When BiSb (space group Pmma) is calculated with r2SCAN+rVV10, the atomic volume is 33.3 Å3/atom. We ran r2SCAN on NiPd6Ag (space group P4/mmm) and found that its atomic volume is 14.8 Å3/atom. When YZn8 (space group I4/mmm) is calculated with r2SCAN, the atomic volume is 16.1 Å3/atom. When MnV4S8 (space group C2/m) is calculated with r2SCAN, the atomic volume is 17.8 Å3/atom.